Calculated properties

r2SCAN meta-GGA predicts that LuSnSbO6 in P312 has a theoretical density of 7.42 g/cm³, a formation energy with respect to competing phases of 31 meV atom⁻¹ and a cohesive energy of 5.35 eV/atom.
As measured, Be4TeO7 (F-43m) has a density of 4.2 g/cm³ (cubic, powder, measured density). r2SCAN meta-GGA gives Be4TeO7 in F-43m a theoretical density of 4.20 g/cm³, a formation energy with respect to competing phases of -62 meV atom⁻¹ and a cohesive energy of 5.47 eV/atom.
r2SCAN meta-GGA predicts that Tb3Ni4Si4 in Immm has a theoretical density of 7.51 g/cm³, a formation energy with respect to competing phases of -1 meV atom⁻¹ and a Fermi-level density of states of 0.62 per eV per atom.
r2SCAN meta-GGA gives LaSb3O9 in Cmcm a theoretical density of 6.25 g/cm³, a formation energy with respect to competing phases of -60 meV atom⁻¹ and a cohesive energy of 4.87 eV/atom.
r2SCAN meta-GGA predicts that TbTiO3F in P2_1/c has a theoretical density of 6.35 g/cm³ and a formation energy with respect to competing phases of 11 meV atom⁻¹.
r2SCAN meta-GGA predicts that Pt5AgP in P4/mmm has a theoretical density of 16.95 g/cm³, a formation energy with respect to competing phases of 26 meV atom⁻¹ and a Fermi-level density of states of 0.73 per eV per atom.
r2SCAN+rVV10 gives BaCa2MgSi2O8 in P-3 a theoretical density of 4.13 g/cm³, a formation energy with respect to competing phases of -18 meV atom⁻¹ and a cohesive energy of 6.25 eV/atom.
r2SCAN+U predicts that Cr2Ta2O11 in P2_1/m has a theoretical density of 4.79 g/cm³ and a formation energy with respect to competing phases of -13 meV atom⁻¹.
r2SCAN meta-GGA gives KZnP in P4/nmm a theoretical density of 3.36 g/cm³, a formation energy with respect to competing phases of 55 meV atom⁻¹ and a cohesive energy of 2.44 eV/atom.
r2SCAN+rVV10 gives Pt3Te2 in R32 a theoretical density of 13.33 g/cm³, a formation energy with respect to competing phases of 49 meV atom⁻¹, a cohesive energy of 4.92 eV/atom and a Fermi-level density of states of 0.30 per eV per atom.
r2SCAN meta-GGA predicts that HfHg6 in P4/mmm has a theoretical density of 14.26 g/cm³, a formation energy with respect to competing phases of 113 meV atom⁻¹, a cohesive energy of 1.23 eV/atom and a Fermi-level density of states of 0.38 per eV per atom.
r2SCAN meta-GGA predicts that Nd2Zn6Ge3 in P-62m has a theoretical density of 7.32 g/cm³, a formation energy with respect to competing phases of -17 meV atom⁻¹ and a Fermi-level density of states of 0.12 per eV per atom.
r2SCAN meta-GGA gives ZnBeO2 in I-42d a theoretical density of 4.93 g/cm³, a formation energy with respect to competing phases of 43 meV atom⁻¹ and a cohesive energy of 5.00 eV/atom.
r2SCAN meta-GGA gives Zr2TiO6 in P42/mnm a theoretical density of 5.01 g/cm³, a formation energy with respect to competing phases of 66 meV atom⁻¹ and a cohesive energy of 7.22 eV/atom.
r2SCAN meta-GGA predicts that LaPd4Sn12 in Im-3 has a theoretical density of 7.83 g/cm³, a formation energy with respect to competing phases of 33 meV atom⁻¹, a cohesive energy of 3.85 eV/atom and a Fermi-level density of states of 0.47 per eV per atom.
r2SCAN+rVV10 predicts that Dy3Pd2In3 in Cmcm has a theoretical density of 9.38 g/cm³, a formation energy with respect to competing phases of 100 meV atom⁻¹ and a Fermi-level density of states of 0.70 per eV per atom.
r2SCAN meta-GGA gives ordered Cu2Sn0.5Ge0.5 in P-6m2 a theoretical density of 8.49 g/cm³, a formation energy with respect to competing phases of 214 meV atom⁻¹, a cohesive energy of 3.57 eV/atom and a Fermi-level density of states of 0.29 per eV per atom.
r2SCAN+rVV10 gives Y2MoO3(SeO3)3 in P-1 a theoretical density of 5.01 g/cm³, a formation energy with respect to competing phases of -31 meV atom⁻¹ and a cohesive energy of 5.29 eV/atom.
r2SCAN+rVV10 predicts that AuGaSn in P4/nmm has a theoretical density of 9.83 g/cm³, a formation energy with respect to competing phases of 48 meV atom⁻¹, a cohesive energy of 3.55 eV/atom and a Fermi-level density of states of 0.32 per eV per atom.
r2SCAN meta-GGA gives CsCrN2 in Fd-3m a theoretical density of 5.14 g/cm³, a formation energy with respect to competing phases of -46 meV atom⁻¹, a cohesive energy of 4.00 eV/atom and a Fermi-level density of states of 0.25 per eV per atom.
r2SCAN meta-GGA gives CaZr(AsO4)2 in I-4m2 a theoretical density of 4.58 g/cm³, a formation energy with respect to competing phases of 9 meV atom⁻¹ and a cohesive energy of 5.40 eV/atom.
r2SCAN meta-GGA gives Heusler ScCu2Ga a theoretical density of 6.97 g/cm³, a formation energy with respect to competing phases of 21 meV atom⁻¹, a cohesive energy of 4.06 eV/atom and a Fermi-level density of states of 0.32 per eV per atom.
r2SCAN meta-GGA predicts that Cd3InAlO6 in R3m has a theoretical density of 6.36 g/cm³, a formation energy with respect to competing phases of 113 meV atom⁻¹ and a cohesive energy of 4.14 eV/atom.
r2SCAN meta-GGA gives Tb2Fe3Al in P2_1 a theoretical density of 8.04 g/cm³, a formation energy with respect to competing phases of 65 meV atom⁻¹ and a Fermi-level density of states of 0.75 per eV per atom.